First-principles data

Crystal, Case, Theory, Remark, Initial-state O 1s binding-energy shift (relative to its element's mean in the defect-free film) [eV], Initial-state O 1s binding-energy shift (relative to the same atom without the defect) [eV]
amorphous In-Ga-Zn-O (In:Ga:Zn = 2:3:1), "O atom (bonded to 2 In, 1 Ga and 1 Zn; 3.21 Å from the defect) at interstitial H (charge -1; as H on metal; nearest metals In at 1.7 Å, In at 3.0 Å, Ga at 3.1 Å, Ga at 3.3 Å and Ga at 3.6 Å)", r2SCAN, "not checked against measurements; a learned potential made the glass; usually not the lowest form at this charge; without the cell's charged background, about 0.2 eV higher per unit of positive charge; with the core hole its sign may differ", 0.20, -0.14
amorphous In-Ga-Zn-O (In:Ga:Zn = 4:1:1), "O atom (of a hydroxyl; neighbours Ga at 2.21 Å (which has 5 O), In at 2.22 Å (5 O), In at 2.32 Å (5 O); H at 0.979 Å; 0.98 Å from the defect) at an O vacancy holding two H (charge +2; as one H on metal and a hydroxyl; the missing O was bonded to 3 In; nearest metals In at 2.1 Å, In at 2.1 Å, In at 2.2 Å, In at 3.0 Å and In at 3.5 Å)", r2SCAN, "not checked against measurements; a learned potential made the glass; the structure isn't a minimum in HSE06; without the cell's charged background, about 0.2 eV higher per unit of positive charge; with the core hole its sign may differ", 1.45, 1.54